Calculated properties

Ba₂ScNbO₆ (barium scandium niobium oxide) (space group P4/mmm, no. 123) | DFT (PBE) | computed band gap Eg 0.57 eV
NiZnInBi (space group P3m1) | SCAN | computed band gap Eg 0.00 eV
MnFeCo3Pt3 (space group R-3m), on the lattice of MnFeCo3Ni3 | DFT (PBE) | computed band gap Eg 0.00 eV
ordered In₀.₅Ga₀.₅P₀.₅As₀.₅ (space group P3m1, no. 156), uniaxially strained by +1.5% along [0001] | SCAN | computed band gap Eg 0.54 eV
ordered W₀.₅Mo₀.₅O₃ (space group P4/n, no. 85), uniaxially strained by +2% along [100] | DFT (PBEsol) | computed band gap Eg 0.55 eV
intermetallic CaIn₂ (space group P6₃/mmc, no. 194), +2.4% (0001) biaxial strain, out-of-plane dimension fixed | r2SCAN meta-GGA | computed band gap Eg 0.00 eV
tungsten trisulfide (space group Pm3̄m, no. 221), (001)-plane biaxial strain: +1.5% | HSE06 hybrid DFT | computed band gap Eg 0.00 eV
cinnabar-type cadmium telluride (space group P3₂21, no. 154) | DFT (PBEsol) | computed band gap Eg 0.00 eV [measured: CdTe (F-43m): band gap 1.45 eV (bulk)]
ordered CdSn₀.₅Ge₀.₅O₃ (space group R3, no. 146), with the lattice vectors of Cu₂SnGeO₆ | r2SCAN0 | computed band gap Eg 4.71 eV
ordered Sn₀.₅Si₀.₅C (space group P3m1, no. 156) | DFT (PBEsol) | computed band gap Eg 0.96 eV
wurtzite aluminum antimonide, 0.5 GPa | DFT (PBE) | computed band gap Eg 0.95 eV [measured: AlSb (zincblende, F-43m) at ambient pressure: band gap 1.62 eV]
Cs4SnPBr3 (space group P-6m2), on the lattice of Cs4SnPI3 | DFT (PBE) | computed band gap Eg 0.00 eV